Relaxed structures from a DFT study of these cases:
- a Ga dangling bond (backed by three N) with added NH2 near the interface of SiO2 on the polar faces of GaN
- a Ga dangling bond (backed by three N) near the interface of SiO2 on the polar faces of GaN

They can include metastable forms and reference structures, such as a clean host or a free molecule. Learned potentials proposed many of the starting structures, and made any amorphous part.

A periodic cell (Ga79H7N76O73Si33), relaxed in r2SCAN:
268
Lattice="11.4786 0 0 -0.4415 11.4701 0 0.483 -0.349 25.1699" pbc="T T T"
N 2.272 8.838 0.426
N 8.428 7.193 0.501
N 4.557 11.094 0.593
N 9.345 4.171 0.687
N 6.217 4.867 0.738
N 3.192 5.72 0.699
N 0.086 6.468 0.696
N 5.38 7.992 0.673
N 1.848 0.444 0.836
N 0.973 3.453 0.836
N 10.672 9.545 0.814
N 7.681 10.335 0.83
N 10.275 1.176 0.899
N 7.157 1.908 0.89
N 4.072 2.707 0.96
Ga 10.218 7.717 1.245
Ga 4.04 9.327 1.211
Ga 3.679 0.864 1.338
Ga 11.087 4.726 1.348
Ga 7.98 5.421 1.261
Ga 1.847 7.045 1.253
Ga 7.161 8.53 1.321
Ga 0.991 10.071 1.309
Ga 6.72 0.095 1.377
Ga 8.936 2.417 1.426
Ga 2.725 3.982 1.423
Ga 4.963 6.187 1.365
Ga 0.526 1.688 1.492
Ga 5.842 3.17 1.518
Ga 9.414 10.871 1.479
N 8.01 5.469 3.248
N 1.854 7.013 3.237
N 10.204 7.743 3.231
N 4.047 9.284 3.209
N 6.704 0.09 3.333
N 3.633 0.86 3.317
N 11.1 4.696 3.306
N 4.939 6.227 3.305
N 7.14 8.506 3.273
N 0.976 10.035 3.269
N 0.536 1.648 3.41
N 8.901 2.41 3.376
N 5.822 3.165 3.431
N 2.72 3.949 3.356
N 9.367 10.813 3.401
Ga 1.865 0.343 3.95
Ga 9.326 4.212 3.948
Ga 3.171 5.738 3.944
Ga 0.075 6.493 3.896
Ga 8.459 7.232 3.93
Ga 5.365 8.016 3.926
Ga 2.305 8.779 3.922
Ga 10.691 9.507 3.929
Ga 4.496 11.045 3.947
Ga 10.236 1.138 4.006
Ga 7.14 1.868 4
Ga 4.035 2.648 3.991
Ga 0.954 3.446 3.984
Ga 6.266 4.97 3.979
Ga 7.584 10.284 3.965
N 1.839 0.329 5.9
N 10.222 1.114 5.948
N 7.115 1.866 5.935
N 4.024 2.647 5.94
N 0.946 3.421 5.916
N 9.313 4.205 5.896
N 6.246 4.966 5.927
N 3.18 5.71 5.891
N 0.077 6.481 5.87
N 8.449 7.235 5.893
N 5.367 8 5.902
N 2.303 8.77 5.884
N 10.685 9.507 5.879
N 7.571 10.276 5.921
N 4.49 11.038 5.907
Ga 3.599 0.84 6.536
Ga 0.531 1.623 6.531
Ga 8.881 2.41 6.517
Ga 5.806 3.173 6.546
Ga 11.089 4.688 6.512
Ga 1.861 6.98 6.508
Ga 10.213 7.744 6.529
Ga 0.957 10.018 6.542
Ga 9.353 10.768 6.529
Ga 6.689 0.081 6.571
Ga 2.701 3.943 6.554
Ga 7.998 5.468 6.584
Ga 4.921 6.224 6.594
Ga 7.129 8.499 6.572
Ga 4.059 9.269 6.579
N 8.859 2.406 8.44
N 1.89 6.956 8.443
N 6.681 0.08 8.531
N 3.577 0.833 8.477
N 0.523 1.604 8.477
N 5.798 3.18 8.488
N 2.667 3.932 8.503
N 11.074 4.662 8.453
N 7.974 5.461 8.546
N 10.2 7.735 8.486
N 7.128 8.494 8.54
N 0.948 9.996 8.503
N 9.361 10.74 8.479
N 4.911 6.21 8.575
N 4.067 9.267 8.557
Ga 10.187 1.108 8.979
Ga 4.016 2.643 9.049
Ga 0.104 6.461 8.984
Ga 1.825 0.31 9.148
Ga 7.11 1.891 9.119
Ga 0.901 3.391 9.132
Ga 9.306 4.169 9.117
Ga 2.276 8.721 9.128
Ga 6.218 4.931 9.247
Ga 3.149 5.671 9.236
Ga 8.447 7.228 9.207
Ga 5.39 7.976 9.229
Ga 10.684 9.482 9.189
Ga 7.595 10.284 9.166
Ga 4.458 11.086 9.174
N 0.176 6.459 10.848
N 10.117 1.105 10.854
N 4.004 2.644 10.922
N 1.774 0.281 11.103
N 7.09 1.898 11.053
N 0.801 3.349 11.15
N 9.292 4.16 11.059
N 2.307 8.693 11.068
N 7.641 10.313 11.11
N 3.144 5.587 11.233
N 8.448 7.22 11.191
N 4.397 11.124 11.189
N 6.19 4.917 11.255
N 5.404 7.999 11.256
N 10.72 9.42 11.256
Ga 4.035 9.293 11.519
Ga 0.337 1.466 11.602
Ga 11.041 4.784 11.566
Ga 6.69 0.128 11.706
Ga 8.862 2.363 11.651
Ga 5.713 3.076 11.721
Ga 2.628 3.726 11.72
Ga 10.296 7.534 11.658
Ga 9.45 10.839 11.656
Ga 3.468 1.013 11.803
Ga 7.98 5.403 11.814
Ga 1.824 6.917 11.811
Ga 7.206 8.575 11.908
Ga 1.046 9.967 11.865
Ga 4.878 6.194 11.98
O 10.649 6.006 13.038
O 10.983 0.333 13.138
N 2.501 2.243 13.123
O 5.166 2.288 13.312
H 1.618 6.98 13.325
O 9.017 2.06 13.437
O 6.708 -0.101 13.468
H 1.589 2.011 13.52
O 8.231 5.309 13.609
O 1.695 9.899 13.576
O 7.437 8.975 13.687
O 4.873 6.359 13.805
H 3.044 2.411 13.962
Si 9.892 0.971 14.232
Si 9.662 5.593 14.269
Si 7.138 10.405 14.408
O 8.573 11.165 14.744
Si 5.222 2.586 14.891
O 3.315 8.171 14.872
Si 2.519 9.588 14.92
O 6.277 3.8 15.007
O 10.267 4.309 15.028
O 3.644 10.762 15.031
Si 4.016 6.729 15.122
O 2.844 5.577 15.279
O 9.724 6.881 15.262
O 10.709 1.723 15.421
O 3.743 3.096 15.411
O 1.14 3.5 15.701
O 6.201 10.309 15.742
O 5.591 1.306 15.802
Si 11.03 3.23 15.951
Si 2.616 4.131 15.97
Si 4.862 11.186 16.02
O 7.5 5.966 16.12
O 1.602 9.596 16.246
Si 6.956 4.436 16.303
Si 8.67 7.059 16.464
O 4.854 6.798 16.552
O 8.33 8.637 16.653
O 8.087 3.402 16.793
O 10.613 9.996 16.894
O 5.795 4.525 17.438
O 10.531 3.352 17.509
O 2.738 4.28 17.543
Si 0.613 9.656 17.5
Si 9.132 9.763 17.517
O 4.371 10.899 17.534
O 8.224 11.089 17.724
Si 5.391 6.031 17.909
O 9.268 6.603 17.899
Si 9.006 3.286 18.125
O 0.61 8.228 18.294
O 1.082 10.838 18.527
O 6.735 6.553 18.711
O 8.714 1.919 18.92
Si 2.873 4.987 18.972
O 4.186 5.945 18.98
O 9.46 9.271 19.034
Si 5.004 -0.095 19.069
Si 8.135 0.416 19.054
O 8.557 4.486 19.132
Si 8.274 6.09 19.081
O 6.544 0.374 19.21
O 4.107 1.238 19.313
O 1.574 5.9 19.265
Si 1.072 7.397 19.615
Si 1.32 -0.049 20.036
O 3.045 3.749 19.972
O 4.149 10.114 20.033
O 1.715 1.514 20.2
O 2.325 8.19 20.248
Si 3.207 2.18 20.288
Si 9.55 10.173 20.385
O 8.274 11.159 20.39
O 8.684 6.743 20.487
O 10.826 11.158 20.455
O 11.316 7.208 20.668
Si 2.967 9.488 20.971
O 1.83 10.635 21.078
Si 9.865 7.443 21.34
O 9.612 9.034 21.517
O 3.961 2.226 21.709
O 5.343 0.039 22.329
O 3.275 8.991 22.497
Si 4.819 1.466 22.826
O 9.715 6.786 22.845
O 5.738 8.939 23.392
O 4.914 4.466 23.485
O 11.048 4.565 23.528
O 2.313 5.015 23.539
O 1.149 7.615 23.462
O 6.027 2.221 23.608
O 9.748 2.214 23.601
O 8.349 4.414 23.612
O 6.971 6.55 23.634
O 1.092 1.175 23.716
O 7.76 -0.26 23.794
O 4.259 6.897 23.779
O 8.31 8.624 23.801
Si 2.282 8.694 23.77
O 9.885 10.644 23.826
Ga 5.575 10.675 23.774
O 3.672 0.993 23.944
Ga 0.749 5.878 23.907
Si 8.527 7.041 23.927
O 1.582 10.172 23.866
Si 9.77 3.753 24.032
Ga 6.591 3.996 23.964
Ga 10.827 0.884 24.098
Si 3.76 5.366 24.07
Si 5.724 7.537 24.07
Si 2.274 0.252 24.244
Si 8.417 10.155 24.231
H 7.604 1.528 25.034
H 1.465 3.047 24.982
H 11.102 9.319 24.968
H 4.645 2.386 25.116

A periodic cell (Ga79H7N76O73Si33), relaxed in r2SCAN:
268
Lattice="11.4786 0 0 -0.4415 11.4701 0 0.483 -0.349 25.1699" pbc="T T T"
N 2.303 8.856 0.429
N 8.458 7.21 0.506
N 4.598 11.12 0.597
N 9.381 4.19 0.69
N 6.251 4.888 0.736
N 3.226 5.74 0.706
N 0.118 6.486 0.709
N 5.412 8.02 0.678
N 1.889 0.467 0.844
N 1.012 3.476 0.841
N 10.71 9.57 0.817
N 7.722 10.362 0.835
N 10.316 1.194 0.896
N 7.198 1.931 0.887
N 4.115 2.729 0.959
Ga 10.254 7.743 1.248
Ga 4.074 9.354 1.213
Ga 3.722 0.889 1.341
Ga 8.015 5.439 1.262
Ga 1.882 7.068 1.254
Ga 7.199 8.557 1.323
Ga 1.028 10.094 1.315
Ga 6.761 0.12 1.383
Ga 8.978 2.436 1.425
Ga 2.767 4.002 1.427
Ga 11.123 4.745 1.355
Ga 5.001 6.21 1.363
Ga 0.565 1.71 1.493
Ga 5.886 3.193 1.519
Ga 9.456 10.894 1.486
N 8.06 5.5 3.25
N 1.904 7.051 3.234
N 10.252 7.783 3.235
N 4.098 9.319 3.214
N 6.761 0.124 3.343
N 3.687 0.891 3.32
N 11.148 4.729 3.313
N 4.994 6.26 3.303
N 7.194 8.542 3.276
N 1.026 10.071 3.274
N 0.588 1.681 3.411
N 8.956 2.439 3.375
N 5.879 3.195 3.432
N 2.774 3.981 3.36
N 9.421 10.849 3.407
Ga 3.223 5.778 3.933
Ga 0.125 6.533 3.887
Ga 8.51 7.264 3.931
Ga 5.42 8.051 3.922
Ga 2.354 8.817 3.923
Ga 10.744 9.547 3.944
Ga 1.92 0.378 3.952
Ga 10.29 1.173 4.014
Ga 7.201 1.903 4.01
Ga 4.094 2.68 3.988
Ga 1.005 3.478 3.985
Ga 9.372 4.239 3.953
Ga 6.319 5.001 3.981
Ga 7.645 10.318 3.974
Ga 4.553 11.08 3.954
N 1.91 0.375 5.902
N 7.194 1.912 5.949
N 4.099 2.686 5.936
N 1.007 3.466 5.917
N 9.364 4.235 5.901
N 6.308 5.001 5.931
N 3.243 5.768 5.877
N 0.138 6.538 5.856
N 8.511 7.274 5.895
N 5.438 8.042 5.898
N 2.363 8.821 5.886
N 10.751 9.565 5.897
N 7.653 10.32 5.931
N 4.563 11.082 5.917
N 10.293 1.161 5.954
Ga 3.666 0.886 6.538
Ga 0.6 1.661 6.54
Ga 2.776 3.995 6.519
Ga 11.14 4.749 6.482
Ga 1.92 7.032 6.5
Ga 10.274 7.797 6.526
Ga 6.772 0.125 6.57
Ga 8.961 2.44 6.555
Ga 5.877 3.21 6.556
Ga 8.059 5.507 6.59
Ga 4.988 6.268 6.583
Ga 7.2 8.546 6.575
Ga 4.125 9.304 6.567
Ga 1.027 10.074 6.562
Ga 9.428 10.832 6.566
N 11.116 4.751 8.406
N 1.952 7.023 8.437
N 6.79 0.129 8.525
N 3.669 0.887 8.488
N 0.628 1.659 8.483
N 8.96 2.427 8.492
N 5.874 3.213 8.509
N 2.762 4.004 8.453
N 10.262 7.807 8.477
N 7.211 8.552 8.544
N 4.146 9.298 8.541
N 1.035 10.074 8.532
N 9.457 10.833 8.521
N 8.036 5.504 8.558
N 4.989 6.258 8.562
Ga 4.073 2.71 9.036
Ga 0.973 3.493 9.026
Ga 0.161 6.534 8.975
Ga 10.329 1.178 9.108
Ga 9.378 4.21 9.118
Ga 2.352 8.782 9.136
Ga 4.572 11.113 9.107
Ga 1.924 0.384 9.197
Ga 7.196 1.931 9.15
Ga 6.277 4.972 9.25
Ga 3.219 5.74 9.206
Ga 8.523 7.278 9.204
Ga 5.477 8.016 9.217
Ga 10.761 9.546 9.204
Ga 7.7 10.338 9.186
N 0.223 6.563 10.843
N 4.013 2.723 10.936
N 0.876 3.551 10.928
N 10.381 1.207 11.017
N 7.167 1.937 11.103
N 9.35 4.191 11.06
N 2.398 8.766 11.087
N 7.775 10.365 11.129
N 4.579 11.12 11.085
N 1.97 0.378 11.216
N 3.215 5.674 11.188
N 8.518 7.261 11.194
N 5.498 8.022 11.248
N 10.81 9.485 11.216
N 6.225 4.939 11.269
Ga 11.093 4.874 11.506
Ga 4.148 9.321 11.483
Ga 6.834 0.139 11.722
Ga 3.774 0.985 11.673
Ga 0.642 1.742 11.727
Ga 8.983 2.391 11.72
Ga 5.75 3.097 11.733
Ga 2.627 3.856 11.66
Ga 10.357 7.623 11.655
Ga 8.031 5.433 11.781
Ga 1.886 6.983 11.796
Ga 9.578 10.902 11.751
Ga 7.289 8.621 11.911
Ga 1.102 10.028 11.878
Ga 4.924 6.238 11.987
O 10.668 5.983 13.046
N 1.742 2.675 13.133
O 4.882 2.071 13.212
H 1.665 6.921 13.304
O 10.732 -0.031 13.379
O 6.118 11.231 13.442
O 8.915 1.914 13.47
O 8.219 5.237 13.568
O 1.453 9.724 13.626
H 1.147 3.265 13.714
O 7.42 8.942 13.71
H 2.27 2.151 13.827
O 4.782 6.349 13.814
Si 9.648 5.524 14.237
Si 9.724 0.814 14.344
Si 6.98 10.322 14.458
Si 4.982 2.414 14.819
O 6.069 3.628 14.896
O 3.149 8.074 14.935
Si 2.33 9.477 14.936
O 10.2 4.201 14.972
O 3.437 10.677 14.983
O 8.27 11.18 14.987
Si 3.899 6.654 15.133
O 3.519 2.922 15.326
O 2.772 5.45 15.276
O 9.64 6.776 15.27
O 10.58 1.622 15.48
O 5.417 1.17 15.741
O 5.949 10.13 15.711
O 0.995 3.446 15.799
Si 10.884 3.136 15.975
Si 2.505 4.014 15.979
O 7.359 5.834 16.028
Si 4.653 11.06 15.991
Si 6.785 4.306 16.184
O 1.452 9.531 16.279
Si 8.528 6.919 16.424
O 4.726 6.729 16.565
O 8.178 8.494 16.635
O 7.912 3.283 16.714
O 10.444 9.907 16.888
O 5.637 4.422 17.33
O 10.339 3.297 17.507
O 2.716 4.131 17.543
Si 0.444 9.602 17.512
Si 8.96 9.639 17.494
O 4.159 10.823 17.509
O 8.011 10.931 17.715
Si 5.267 5.911 17.884
O 9.12 6.445 17.857
Si 8.803 3.173 18.073
O 0.475 8.184 18.318
O 0.903 10.804 18.521
O 6.608 6.428 18.683
O 8.538 1.792 18.849
Si 4.82 -0.156 19.035
Si 7.951 0.296 19.023
Si 2.756 4.877 18.96
O 4.092 5.801 18.988
O 9.305 9.163 19.013
O 8.348 4.349 19.103
Si 8.14 5.961 19.059
O 6.361 0.293 19.173
O 1.457 5.816 19.164
O 3.936 1.184 19.28
Si 0.974 7.304 19.587
O 2.833 3.662 20
O 3.976 10.071 20.017
Si 1.154 -0.149 20.056
O 2.259 8.038 20.232
O 1.604 1.388 20.311
Si 3.077 2.101 20.313
Si 9.387 10.083 20.354
O 8.094 11.049 20.363
O 10.643 11.096 20.435
O 8.602 6.611 20.454
O 11.232 7.112 20.654
Si 2.833 9.375 20.943
O 1.616 10.435 21.058
Si 9.771 7.352 21.299
O 9.485 8.939 21.477
O 3.934 2.186 21.678
O 5.351 0.037 22.321
O 3.234 8.933 22.46
Si 4.829 1.471 22.8
O 9.664 6.745 22.823
O 5.732 8.958 23.392
O 4.926 4.473 23.489
O 11.068 4.583 23.527
O 2.331 5.042 23.549
O 1.121 7.644 23.502
O 6.045 2.236 23.563
O 9.783 2.224 23.607
O 8.367 4.408 23.619
O 6.976 6.561 23.647
O 1.127 1.189 23.721
O 7.792 -0.248 23.791
O 4.278 6.912 23.79
O 8.322 8.635 23.822
Si 2.286 8.699 23.777
O 9.916 10.65 23.812
Ga 5.605 10.698 23.768
Ga 0.764 5.894 23.918
Si 8.53 7.05 23.937
O 1.634 10.197 23.871
O 3.706 1.02 23.95
Si 9.795 3.764 24.035
Ga 6.607 4.003 23.957
Ga 10.861 0.89 24.094
Si 3.781 5.382 24.078
Si 5.738 7.559 24.077
Si 8.45 10.169 24.234
Si 2.312 0.274 24.255
H 7.65 1.547 25.031
H 1.503 3.073 24.987
H 11.14 9.341 24.97
H 4.683 2.405 25.114

A periodic cell (Ga79H7N76O73Si33, charge +1, net moment 1 μB), relaxed in r2SCAN:
268
Lattice="11.4786 0 0 -0.4415 11.4701 0 0.483 -0.349 25.1699" pbc="T T T"
N 2.299 8.849 0.436
N 8.455 7.203 0.508
N 4.592 11.111 0.603
N 9.376 4.184 0.699
N 6.245 4.882 0.746
N 3.219 5.734 0.714
N 0.114 6.481 0.714
N 5.407 8.011 0.683
N 1.005 3.469 0.849
N 10.704 9.562 0.826
N 7.718 10.353 0.843
N 1.882 0.46 0.853
N 10.31 1.189 0.907
N 7.191 1.925 0.898
N 4.104 2.725 0.968
Ga 10.247 7.735 1.247
Ga 4.069 9.346 1.212
Ga 3.715 0.882 1.339
Ga 8.01 5.434 1.261
Ga 1.876 7.063 1.258
Ga 7.194 8.548 1.319
Ga 1.023 10.088 1.314
Ga 6.755 0.112 1.38
Ga 8.971 2.432 1.43
Ga 2.757 3.998 1.433
Ga 11.117 4.74 1.356
Ga 4.993 6.203 1.367
Ga 0.559 1.705 1.498
Ga 5.875 3.186 1.521
Ga 9.45 10.889 1.49
N 1.89 7.045 3.247
N 10.242 7.775 3.241
N 4.084 9.316 3.218
N 6.745 0.119 3.344
N 3.672 0.889 3.329
N 11.138 4.723 3.319
N 8.051 5.496 3.255
N 4.978 6.255 3.312
N 7.181 8.535 3.276
N 1.013 10.068 3.28
N 0.575 1.677 3.423
N 8.943 2.436 3.387
N 5.86 3.19 3.439
N 2.758 3.977 3.371
N 9.409 10.843 3.417
Ga 3.208 5.771 3.939
Ga 0.111 6.524 3.892
Ga 8.498 7.26 3.929
Ga 5.406 8.049 3.913
Ga 2.341 8.815 3.921
Ga 10.734 9.538 3.938
Ga 1.905 0.374 3.953
Ga 10.278 1.168 4.014
Ga 7.182 1.897 4.002
Ga 4.076 2.677 3.993
Ga 0.991 3.474 3.99
Ga 9.364 4.239 3.953
Ga 6.308 4.996 3.971
Ga 7.627 10.312 3.963
Ga 4.537 11.077 3.951
N 1.887 0.375 5.915
N 7.163 1.909 5.944
N 0.988 3.459 5.931
N 9.358 4.241 5.911
N 6.295 4.998 5.926
N 3.221 5.76 5.895
N 0.116 6.521 5.873
N 8.495 7.273 5.899
N 5.418 8.046 5.894
N 2.343 8.825 5.891
N 10.738 9.551 5.898
N 7.624 10.316 5.926
N 4.538 11.084 5.924
N 10.273 1.156 5.967
N 4.07 2.688 5.954
Ga 3.644 0.884 6.542
Ga 0.582 1.66 6.541
Ga 8.928 2.447 6.525
Ga 5.853 3.212 6.545
Ga 2.746 3.99 6.538
Ga 11.132 4.733 6.508
Ga 1.895 7.037 6.488
Ga 10.258 7.787 6.528
Ga 9.403 10.811 6.534
Ga 6.747 0.123 6.561
Ga 8.042 5.507 6.583
Ga 4.98 6.269 6.558
Ga 7.178 8.541 6.565
Ga 4.105 9.305 6.563
Ga 1.005 10.074 6.56
N 1.917 7.043 8.425
N 6.755 0.13 8.528
N 3.636 0.889 8.506
N 0.59 1.65 8.511
N 8.909 2.445 8.459
N 5.839 3.222 8.505
N 2.714 4.003 8.5
N 11.121 4.715 8.463
N 4.987 6.268 8.533
N 10.249 7.791 8.492
N 7.187 8.546 8.542
N 1.004 10.084 8.547
N 9.421 10.798 8.492
N 8.019 5.504 8.556
N 4.12 9.306 8.55
Ga 10.247 1.158 9.001
Ga 4.053 2.709 9.035
Ga 0.147 6.519 8.985
Ga 7.157 1.938 9.128
Ga 0.95 3.447 9.102
Ga 9.351 4.211 9.113
Ga 3.212 5.786 9.138
Ga 2.325 8.794 9.128
Ga 4.54 11.119 9.12
Ga 1.898 0.385 9.21
Ga 6.257 4.979 9.239
Ga 8.5 7.275 9.202
Ga 5.453 8.02 9.207
Ga 10.735 9.537 9.197
Ga 7.662 10.33 9.163
N 10.202 1.164 10.882
N 3.985 2.739 10.944
N 0.214 6.514 10.857
N 7.112 1.949 11.085
N 9.333 4.196 11.053
N 3.223 5.772 11.084
N 2.361 8.795 11.084
N 7.724 10.354 11.117
N 4.527 11.141 11.117
N 0.853 3.399 11.164
N 8.498 7.258 11.196
N 5.471 8.038 11.246
N 1.919 0.397 11.279
N 6.203 4.951 11.27
N 10.781 9.481 11.254
Ga 2.703 3.995 11.544
Ga 4.116 9.331 11.485
Ga 11.067 4.839 11.57
Ga 6.794 0.15 11.702
Ga 3.735 1.02 11.735
Ga 0.4 1.526 11.685
Ga 8.909 2.409 11.667
Ga 5.724 3.116 11.741
Ga 10.339 7.594 11.665
Ga 9.517 10.891 11.678
Ga 8.011 5.437 11.787
Ga 1.878 7.013 11.756
Ga 7.26 8.614 11.902
Ga 1.085 10.027 11.921
Ga 4.912 6.264 11.978
O 10.661 6.008 13.06
O 10.981 0.349 13.178
O 4.84 2.096 13.217
N 2.043 4.081 13.341
H 1.697 6.93 13.276
O 8.981 2.034 13.44
O 6.663 -0.1 13.457
O 8.221 5.243 13.572
H 1.678 4.975 13.681
O 7.373 8.967 13.691
O 1.486 9.77 13.66
H 1.604 3.318 13.849
O 4.717 6.295 13.808
Si 9.848 0.952 14.258
Si 9.635 5.557 14.258
Si 7.075 10.396 14.412
O 8.519 11.141 14.733
Si 4.967 2.456 14.824
O 6.069 3.66 14.883
O 3.165 8.081 14.913
O 10.232 4.263 15.003
Si 2.395 9.509 14.953
O 3.562 10.651 14.957
Si 3.922 6.679 15.167
O 3.508 2.967 15.33
O 9.633 6.83 15.258
O 10.621 1.689 15.475
O 2.78 5.508 15.451
O 6.113 10.286 15.725
O 5.414 1.228 15.752
O 1.02 3.479 15.853
Si 10.906 3.198 16.011
O 7.377 5.868 16.019
Si 4.735 11.104 15.993
Si 2.533 4.024 16.08
Si 6.792 4.342 16.173
O 1.544 9.587 16.308
Si 8.538 6.959 16.433
O 4.789 6.806 16.563
O 7.919 3.322 16.711
O 8.212 8.537 16.651
O 10.515 9.897 16.865
O 5.636 4.472 17.309
O 10.341 3.336 17.527
Si 0.506 9.611 17.523
Si 9.036 9.666 17.498
O 4.211 10.838 17.495
O 2.746 4.061 17.64
O 8.12 10.989 17.686
Si 5.293 5.96 17.885
O 9.139 6.466 17.853
Si 8.8 3.211 18.081
O 0.535 8.179 18.303
O 0.93 10.81 18.545
O 6.633 6.471 18.68
O 8.543 1.829 18.849
Si 4.864 -0.147 19.032
Si 8.004 0.316 19.005
Si 2.797 4.889 19.018
O 4.11 5.845 18.974
O 9.384 9.202 19.016
O 6.414 0.274 19.142
O 8.344 4.383 19.108
Si 8.159 5.996 19.064
O 1.493 5.823 19.2
O 3.997 1.205 19.292
Si 1.007 7.319 19.599
O 4.012 10.08 20.01
Si 1.197 -0.117 20.074
O 2.915 3.7 20.08
O 2.278 8.07 20.247
O 1.648 1.425 20.289
Si 3.129 2.119 20.329
O 8.143 11.074 20.346
Si 9.439 10.114 20.367
O 8.622 6.65 20.453
O 10.691 11.128 20.475
O 11.251 7.138 20.651
Si 2.869 9.401 20.955
O 1.674 10.486 21.077
Si 9.793 7.377 21.306
O 9.511 8.964 21.486
O 3.959 2.173 21.706
O 5.37 0.028 22.329
O 3.251 8.949 22.476
Si 4.846 1.454 22.825
O 9.675 6.751 22.822
O 5.74 8.945 23.395
O 4.926 4.461 23.502
O 11.066 4.579 23.537
O 1.133 7.632 23.496
O 6.053 2.224 23.596
O 9.778 2.218 23.617
O 8.367 4.41 23.63
O 2.329 5.026 23.558
O 6.979 6.552 23.649
O 1.128 1.186 23.73
O 7.794 -0.254 23.804
O 4.275 6.901 23.794
O 8.325 8.628 23.826
Si 2.289 8.695 23.779
O 9.92 10.644 23.827
Ga 5.61 10.681 23.776
Ga 0.766 5.887 23.919
Si 8.533 7.041 23.935
O 1.621 10.185 23.884
O 3.714 0.992 23.965
Si 9.793 3.759 24.041
Ga 6.609 3.997 23.964
Ga 10.861 0.887 24.099
Si 3.779 5.372 24.084
Si 5.737 7.546 24.078
Si 8.452 10.161 24.24
Si 2.31 0.264 24.26
H 7.642 1.545 25.041
H 1.499 3.066 24.995
H 11.133 9.338 24.979
H 4.671 2.405 25.123
